Calculated properties

| crystal | space group | method | result |
|---|---|---|---|
| NH4V(HPO3)2 | Cmc2_1 | r2SCAN+U+rVV10 and HSE06 | electronic dielectric constant 2.78; ε_ion 3.92; refr. index 1.67; refractive index anisotropy (Δn) 0.140; normal-incidence reflectivity from ε_∞ 0.063; α_el 13.6 Å³ per formula unit |
| LiAlB14 | Imma | HSE06 | electronic dielectric constant 7.76; refr. index 2.79; refractive index anisotropy (Δn) 0.046; normal-incidence reflectivity from ε_∞ 0.222; α_el 20.2 Å³ per formula unit |